{"compound": "Mo3OHI5", "space_group": "#15", "method": "r2SCAN meta-GGA", "formation energy [eV/atom]": -0.6}
{"compound": "Cs2Ge2SiO7", "space_group": "C2/c", "method": "r2SCAN+rVV10", "density [g/cm³]": 4.41, "cohesive energy [eV/atom]": 5.10}